DFT results

Formula  Case  Theory  Remark  Distance from H to Ga (the nearest Ga among the neighbors of H and of its starting site) [Å]  Distance from H to Ga (the 2nd nearest Ga among the neighbors of H and of its starting site) [Å]  Distance from H to Ga (the 3rd nearest Ga among the neighbors of H and of its starting site) [Å]  Distance from H to Ga (the 4th nearest Ga among the neighbors of H and of its starting site) [Å]  Distance from H to As (the nearest As among the neighbors of H and of its starting site) [Å]
cubic GaAs  hydrogen replacing arsenic, q = -2, off-site relaxation to a geometry resembling H_i + neighboring vacancy  PBEsol  from a small supercell, whose images affect the defect strongly; rough, as it relaxed to another structure than r2SCAN's; that move may be an artifact of one k-point; rough, as its distortion may be an artifact of one k-point  1.62  2.15  2.66  2.81  3.17